Task: estimate the PET-OMAD-S (machine-learned potential) result for defect chalcopyrite Al2HgS4.
Answer: bulk modulus K 40 GPa